Formula & Case & Theory & Remark & Mean length of the stretching bonds [Å] \\
\hline
α-cristobalite SiO2(101) with 4.9 single silanols per nm² & band of the symmetric C-H stretch of CH3 bonded to Si (2 modes per cell) at the reacting site after the step O-H* + SiMe3(OMe) → O-SiMe2(OMe)* + CH4, 1.6 nm² cell & rev-vdW-DF2 & the product may have lower forms & 1.102 \\